Simulation summary

Crystal	Case	Method	Remark	Mo 3d5/2 core-level binding energy relative to EF (calibrated against one experimental peak) [eV]	Molybdenum 3d5/2 core-electron binding energy shift (ΔCEBE) from the same level in the substrate [eV]
bare Mo(110)	surface Mo atom (bonded to H and 10 Mo; level with the adsorbate-free surface's top heavy atom; one of 2 alike) beside reacted MeOH (split into CH3O (on Mo) and H (on Mo)), coverage 0.89 per nm²	RPBE ΔSCF on r²SCAN+rVV10 geometries	other products may be lower	227.64	-0.26